| Formula | Symmetry | Case | Functional | Remark | Result |
|---|---|---|---|---|---|
| Au2Al3 intermetallic | P-3m1 | - | DFT-PBEsol | - | density of states N(E) averaged over approximately EF ± 0.2 eV 0.283 states/eV per atom; C11 166.1 GPa; C12 113.0 GPa; C13 76.24 GPa; C33 127.9 GPa; C44 15.21 GPa |
| CaGa2Si2 (calcium gallium silicide) | P63/mmc | same cell size and shape as CaAl2Si2 | MS0 | doubtful | density of states N(E) averaged over approximately EF ± 0.2 eV 0.202 states/eV per atom |
| IrCuAl4 intermetallic | I422 | - | DFT (r2SCAN) | - | density of states N(E) averaged over approximately EF ± 0.2 eV 0.329 states/eV per atom; unscreened plasma energy averaged over polarisation directions 5.767 eV; intraband plasma frequency ωp (E ∥ ab) 6.129 eV; intraband plasma frequency ωp (E ∥ c) 4.965 eV; ρ0λ averaged over transport directions 12.02 10⁻¹⁶ Ω m²; product of resistivity and electron mean free path in the ab plane 10.64 10⁻¹⁶ Ω m² |
| Zr3Mo3C4 (zirconium molybdenum carbide) | C2 | - | DFT-PBEsol | - | density of states N(E) averaged over approximately EF ± 0.2 eV 0.535 states/eV per atom; Hill shear modulus 119.6 GPa; Hill-averaged Young's modulus 308.4 GPa; ν (Hill average) 0.289; longitudinal acoustic velocity (polycrystalline average) 7.206 km s⁻¹; polycrystalline transverse sound velocity 3.926 km s⁻¹ |
| YZn2Al intermetallic | R-3m | same cell size and shape as YPd2Al | optB88-vdW | - | density of states N(E) averaged over approximately EF ± 0.2 eV 0.404 states/eV per atom; average band velocity magnitude at EF 6.273 10⁵ m/s |
| Y2In intermetallic | P63/mmc | ε_[1-100] = +2.4%, uniaxial | DFT (r2SCAN) | - | density of states N(E) averaged over approximately EF ± 0.2 eV 1.249 states/eV per atom; E_strain 2.030 meV per atom; uniaxial stress (tension positive) 0.977 GPa |
| AuInSn intermetallic | R-3m | - | v2-sregTM | - | density of states N(E) averaged over approximately EF ± 0.2 eV 0.374 states/eV per atom |
| MoPtNi2 intermetallic | Pmm2 | - | hybrid DFT (HSE06) | - | density of states N(E) averaged over approximately EF ± 0.2 eV 0.768 states/eV per atom; average band velocity magnitude at EF 3.477 10⁵ m/s |
| Al2Ga2AsSb3 | P3m1 | +2% isotropic strain within the (11-20) plane | r2SCAN+SOC | - | density of states N(E) averaged over approximately EF ± 0.2 eV 0.019 states/eV per atom; E_strain 8.315 meV per atom; direction-averaged in-plane stress σip (positive for tension) 2.361 GPa |
| MoZnAl2 intermetallic | I4/mmm | - | hybrid DFT (HSE06) | - | density of states N(E) averaged over approximately EF ± 0.2 eV 0.052 states/eV per atom |
| YZnIn2 intermetallic | P4/mmm | - | DFT (r2SCAN) | - | density of states N(E) averaged over approximately EF ± 0.2 eV 0.288 states/eV per atom; average band velocity magnitude at EF 9.200 10⁵ m/s; unscreened plasma energy averaged over polarisation directions 5.386 eV; intraband plasma frequency ωp (E ∥ ab) 5.431 eV; intraband plasma frequency ωp (E ∥ c) 5.295 eV; ρ0λ averaged over transport directions 16.46 10⁻¹⁶ Ω m² |
| TaNbPt intermetallic | Fmmm | same cell size and shape as TaNbCo | TM | - | density of states N(E) averaged over approximately EF ± 0.2 eV 0.818 states/eV per atom |
| WMo3C4 (tungsten molybdenum carbide) | Pmm2 | - | AM05 | - | density of states N(E) averaged over approximately EF ± 0.2 eV 0.201 states/eV per atom |
| NbMoPd intermetallic | P4/nmm | biaxially strained by +2% in the (001) plane, cell otherwise fixed | DFT (LDA) | - | density of states N(E) averaged over approximately EF ± 0.2 eV 0.727 states/eV per atom |
| Zr2Co2NiIr | C2/m | - | DFT-PBEsol | - | density of states N(E) averaged over approximately EF ± 0.2 eV 1.199 states/eV per atom; Hill shear modulus 102.2 GPa; Hill-averaged Young's modulus 265.3 GPa; ν (Hill average) 0.298; longitudinal acoustic velocity (polycrystalline average) 5.728 km s⁻¹; polycrystalline transverse sound velocity 3.070 km s⁻¹ |
| VAu intermetallic | Pmma | - | DFT-PBEsol | - | density of states N(E) averaged over approximately EF ± 0.2 eV 1.049 states/eV per atom; average band velocity magnitude at EF 2.663 10⁵ m/s; Hill shear modulus 64.43 GPa; Hill-averaged Young's modulus 174.8 GPa; ν (Hill average) 0.357; longitudinal acoustic velocity (polycrystalline average) 4.558 km s⁻¹ |
| BaCuAlSi2 (barium copper aluminum silicide) | I-4m2 | ε_[001] = +0.8%, uniaxial | N12-SX | - | density of states N(E) averaged over approximately EF ± 0.2 eV 0.147 states/eV per atom |
| Sc2GeTe | P63/mmc | - | SG4 | - | density of states N(E) averaged over approximately EF ± 0.2 eV 0.240 states/eV per atom |
| CaMn2As2 (calcium manganese arsenide) | P-3m1 | biaxially strained by +3% in the (0001) plane, cell otherwise fixed | DFT-PBEsol | not the ground state | density of states N(E) averaged over approximately EF ± 0.2 eV 0.738 states/eV per atom; spin polarisation near the Fermi level -17.29 %; maximum atom-resolved spin moment 2.494 μ_B; E_strain 16.89 meV per atom; direction-averaged in-plane stress σip (positive for tension) 4.373 GPa |
| MgBe2Sb2 (magnesium beryllium antimonide) | P-3m1 | - | WC | - | density of states N(E) averaged over approximately EF ± 0.2 eV 0.078 states/eV per atom |
| MnFeB2 (manganese iron boride) | Amm2 | - | HISS | - | density of states N(E) averaged over approximately EF ± 0.2 eV 0.180 states/eV per atom; spin polarisation near the Fermi level 17.54 %; Hill shear modulus 153.7 GPa; Hill-averaged Young's modulus 343.1 GPa; maximum atom-resolved spin moment 3.397 μ_B; ν (Hill average) 0.116 |
| Ag2SnSb | Fm-3m | - | hybrid DFT (HSE06) | - | density of states N(E) averaged over approximately EF ± 0.2 eV 0.292 states/eV per atom; average band velocity magnitude at EF 12.56 10⁵ m/s |
| WNi3Cd2 intermetallic | P4/mmm | - | TPSS | - | density of states N(E) averaged over approximately EF ± 0.2 eV 0.585 states/eV per atom |
| CaCuAl intermetallic | P4/nmm | - | WC | - | density of states N(E) averaged over approximately EF ± 0.2 eV 0.522 states/eV per atom |
| LaAg2Al2 | I4/mmm | at 3 GPa | hybrid DFT (HSE06) | - | density of states N(E) averaged over approximately EF ± 0.2 eV 0.436 states/eV per atom |
| ZrPdGe (zirconium palladium germanide) | P63mc | - | DFT-PBEsol | - | density of states N(E) averaged over approximately EF ± 0.2 eV 0.291 states/eV per atom; Hill shear modulus 67.10 GPa; Hill-averaged Young's modulus 175.1 GPa; C11 257.1 GPa; C12 138.8 GPa; C13 94.24 GPa |
| Ba4ZnCd | Cmmm | - | DFT-PBEsol | - | density of states N(E) averaged over approximately EF ± 0.2 eV 1.067 states/eV per atom; Hill shear modulus 10.53 GPa; Hill-averaged Young's modulus 25.85 GPa; ν (Hill average) 0.228; longitudinal acoustic velocity (polycrystalline average) 2.498 km s⁻¹; polycrystalline transverse sound velocity 1.484 km s⁻¹ |
| Pt2CuZn intermetallic | I4/mmm | - | DFT (r2SCAN) | - | density of states N(E) averaged over approximately EF ± 0.2 eV 0.337 states/eV per atom; average band velocity magnitude at EF 8.379 10⁵ m/s; unscreened plasma energy averaged over polarisation directions 7.151 eV; intraband plasma frequency ωp (E ∥ ab) 6.974 eV; intraband plasma frequency ωp (E ∥ c) 7.492 eV; ρ0λ averaged over transport directions 9.041 10⁻¹⁶ Ω m² |
| CoZn2 intermetallic | P-3m1 | - | DFT (r2SCAN) | - | density of states N(E) averaged over approximately EF ± 0.2 eV 0.522 states/eV per atom; average band velocity magnitude at EF 4.112 10⁵ m/s; spin polarisation near the Fermi level -48.37 %; maximum atom-resolved spin moment 1.679 μ_B |
| LaIrP (lanthanum iridium phosphide) | I41md | - | r2SCAN+rVV10 | - | density of states N(E) averaged over approximately EF ± 0.2 eV 0.569 states/eV per atom |
| MgCd4O5 (magnesium cadmium oxide) | I4/m | - | DFT (LDA) | - | density of states N(E) averaged over approximately EF ± 0.2 eV 0.134 states/eV per atom |
| VRu3 | P63/mmc | - | HSEsol | - | density of states N(E) averaged over approximately EF ± 0.2 eV 1.074 states/eV per atom |